Simulation summary

Compound	Space group	Case	Method	Remark	Result	experiment
HgCdTe2	Cm	-	r2SCAN and r2SCAN+rVV10	-	static dielectric constant 16.2	-
CuSn2As3	Cc	-	r2SCAN+rVV10	-	√⟨u²⟩ per Cartesian component for Cu at 0 K 0.049 Å; √⟨u²⟩ per Cartesian component for Sn at 0 K 0.039 Å; √⟨u²⟩ per Cartesian component for As at 0 K 0.043 Å	-
CuScOSe	P4/nmm	-	r2SCAN + SOC	-	S (undoped, 900 K) 144 uV/K	-
Mg4CdSe5	P3m1	-	r2SCAN and r2SCAN+rVV10	signs depend on the cell's orientation	electro-optical coefficient r22 0.83 pm/V; electro-optical coefficient r13 -0.45 pm/V; electro-optical coefficient r51 -0.39 pm/V; electro-optical coefficient r33 -0.32 pm/V	-
SrLaAgSe3	Pnma	at 300 K	r2SCAN+rVV10	-	lattice heat conductivity 1.2 W/m-K; lattice thermal conductivity without isotope scattering 1.3 W/m-K; phonon thermal conductivity for a grain size of 100 nm 0.95 W/m-K; phonon thermal diffusivity Dph 0.84 mm²/s; CV/V 1.47 MJ/(m³ K); heat-capacity-weighted anharmonic phonon linewidth as a percentage of frequency 2.4	-
lutetium pyrosilicate	P43212	-	r2SCAN	signs depend on the cell's orientation	piezoelectric matrix element e14 (stress-charge form) 0.08 C m⁻²	-
PdGeSe3	C2/m	-	r2SCAN+rVV10	-	vibrational free energy at 50 K 29 meV atom⁻¹; vibrational free energy at 100 K 25 meV atom⁻¹; vibrational free energy at 200 K 3 meV atom⁻¹; vibrational free energy at 298 K -29 meV atom⁻¹; vibrational free energy at 600 K -171 meV atom⁻¹; vibrational free energy at 1000 K -418 meV atom⁻¹	-
2H β-gallium selenide	-	-	HSE06	-	clamped-ion dielectric permittivity ε(∞) 6.60; n 2.57; birefringence 0.347; below-gap reflectance 0.193; electronic polarizability 7.64 Å³ per formula unit	electronic permittivity 7.44 (hexagonal, in the basal plane); GaSe (phase not stated): refractive index 2.94 (at 589 nm), size of the birefringence 0.35 (single crystal, approximate)